Relaxed structures from a DFT study of the aqueous cleavage of the Si-N bond of Si(NHSiH3)(OH)2-NHSiH3 (a cluster model of silicon nitride) by F⁻ with NH4⁺; 3 further explicit waters, its parts already together

They can include metastable forms and fragments. Learned potentials proposed many of the starting structures.

The reactants' complex (1 F, 20 H, 3 N, 5 O and 3 Si atoms, singlet), relaxed in B3LYP-D4 in a continuum of water:
32
pbc="F F F"
O -1.601 0.232 -0.328
Si -0.103 0.472 -0.962
O 0.86 -0.835 -0.747
N -0.046 0.679 -2.663
Si 0.684 -0.345 -3.853
N 0.457 1.891 -0.145
Si 1.739 2.926 -0.701
F -1.378 -2.476 2.334
N -1.592 0.156 2.588
O 1.272 0.709 2.512
O -2.478 -2.266 -0.001
O 1.046 -1.949 1.7
H -1.952 -0.704 -0.31
H 0.94 -1.259 0.147
H -0.503 1.514 -3.031
H 2.158 -0.442 -3.69
H 0.393 0.241 -5.185
H 0.145 -1.729 -3.81
H -0.25 2.354 0.43
H 2.252 3.721 0.442
H 2.819 2.068 -1.243
H 1.314 3.873 -1.767
H -0.632 0.495 2.792
H -1.827 0.444 1.623
H -1.584 -0.902 2.607
H -2.263 0.54 3.258
H 1.347 -0.248 2.297
H 1.15 1.136 1.639
H -2.07 -2.906 -0.604
H -2.053 -2.431 0.89
H 1.631 -2.713 1.807
H 0.125 -2.245 1.974

The products' complex (1 F, 20 H, 3 N, 5 O and 3 Si atoms, singlet), relaxed in B3LYP-D4 in a continuum of water:
32
pbc="F F F"
O 1.48 0.441 0.219
Si 1.53 -1.136 0.404
O 1.034 -2.044 -0.868
N 0.674 -1.692 1.787
Si -0.272 -3.131 1.951
N -1.125 -0.92 -2.16
Si -2.493 -0.696 -1.102
F 3.092 -1.6 0.566
N -0.403 1.88 1.458
O 0.64 1.576 -2.016
O 3.51 2.083 0.76
O -1.365 3.077 -0.946
H 1.377 2.047 -2.432
H 0.223 -1.71 -1.355
H 0.719 -1.103 2.618
H 0.507 -4.351 1.612
H -1.472 -3.13 1.073
H -0.721 -3.224 3.362
H -0.609 -0.065 -2.4
H -1.992 -0.286 0.229
H -3.199 -1.995 -1.003
H -3.458 0.337 -1.569
H 0.37 1.279 1.021
H -0.894 2.379 0.685
H -0.004 2.559 2.113
H -1.068 1.284 1.958
H 1.019 1.139 -1.195
H -1.322 -1.432 -3.023
H 4.321 1.658 0.447
H 2.783 1.432 0.55
H -2.211 2.777 -1.309
H -0.672 2.563 -1.436

An intermediate (1 F, 20 H, 3 N, 5 O and 3 Si atoms, singlet), relaxed in B3LYP-D4 in a continuum of water:
32
pbc="F F F"
O 1.244 1.109 -0.041
Si 0.086 0.268 -0.96
O 1.318 -0.736 -1.693
N -0.698 -1.139 -0.249
Si -2.397 -1.249 0.086
N -0.466 0.999 -2.435
Si -1.626 2.257 -2.633
F -1.195 1.26 -0.11
N 0.388 -0.827 2.502
O -1.062 1.645 2.583
O 3.034 -0.331 1.495
O 2.613 -2.547 -0.159
H 0.88 1.831 0.491
H 2.027 -0.232 -2.116
H -0.289 -2.024 -0.55
H -2.731 -2.697 0.162
H -2.75 -0.641 1.394
H -3.263 -0.638 -0.953
H -0.026 0.664 -3.29
H -3.012 1.885 -2.244
H -1.285 3.507 -1.901
H -1.656 2.593 -4.084
H 0.003 -1.121 1.575
H -0.068 0.077 2.747
H 0.198 -1.534 3.218
H 1.412 -0.688 2.383
H -0.55 2.453 2.738
H -1.17 1.596 1.607
H 2.509 0.265 0.911
H 3.057 -1.171 0.984
H 2.139 -1.921 -0.773
H 3.339 -2.915 -0.684

An intermediate (1 F, 20 H, 3 N, 5 O and 3 Si atoms, singlet), relaxed in B3LYP-D4 in a continuum of water:
32
pbc="F F F"
O -0.044 -1.708 -1.123
Si 0.738 -0.489 -0.266
O -0.027 0.107 1.085
N 2.174 0.242 -0.893
Si 3.796 -0.163 -0.454
N -0.399 0.795 -1.305
Si -0.551 2.452 -0.616
F 1.677 -1.623 0.621
N 0.962 -0.385 3.535
O -3.385 0.143 -1.164
O -2.225 -1.779 -2.859
O -2.689 -0.282 1.434
H 0.272 -2.597 -0.903
H 0.371 -0.117 1.996
H 2.1 0.99 -1.579
H 4.686 0.78 -1.184
H 4.065 -0.008 1
H 4.193 -1.543 -0.836
H -1.356 0.408 -1.364
H 0.742 2.854 -0.03
H -0.894 3.361 -1.735
H -1.638 2.448 0.378
H -2.805 -1.211 1.682
H 1.962 -0.174 3.58
H 0.51 0.172 4.264
H 0.859 -1.366 3.809
H -3.89 0.966 -1.234
H -3.233 -0.003 -0.196
H -1.41 -1.809 -2.313
H -2.772 -1.122 -2.383
H -1.71 -0.162 1.33
H -0.078 0.826 -2.28
